Simulation summary

Ag₂ZnO₂ [P2₁/c] (ε_biax = +2% in the (100) plane) was studied in PBE, where its volume equals 15.2 A^3/atom. CsAsF₆ (caesium hexafluoroarsenate) [R-3] was studied in LDA, where its volume equals 14.8 A^3/atom. Within r2SCAN, KAgBr₂ [P-3m1] (at 1 gigapascals) is found to have a volume of 28.4 A^3/atom. Within PET-OMat-S (machine-learned potential), HfZr3O8 [Pmm2] (+3% biaxial strain in the (010) plane) is found to have a volume of 11.9 A^3/atom. RuPdSi₂ [Pmn2₁] was studied in PBE, where its volume equals 14.2 A^3/atom. Within EAM (force field), Co₂NiAl [I4/mmm] is found to have a volume of 12.3 A^3/atom. Within SevenNet-l3i5 (machine-learned potential), ordered Al₀.₅Ga₀.₅As [Pmn2₁] is found to have a volume of 23.7 A^3/atom. SnPtTe₄ [P2/m] (uniaxial strain ∥ [010]: +2.4%) was studied in PBE, where its volume equals 29.5 A^3/atom. Within PBE, CaCu₃Zn₂ [Cmmm] (ε_biax = -1% in the (010) plane) is found to have a volume of 16.0 A^3/atom. Within PET-MAD-S 1.6 (machine-learned potential), Ba₂ZrNbO₆ [P4/mmm] (uniaxial strain ∥ [001]: -1.5%) is found to have a volume of 14.2 A^3/atom. Within PET-OMAD-S (machine-learned potential), BaYCu₂O₅ [P4/mmm] (ε_biax = -2.25% in the (001) plane) is found to have a volume of 11.9 A^3/atom. TaVMo [P3m1] was studied in r2SCAN+rVV10, where its volume equals 15.6 A^3/atom.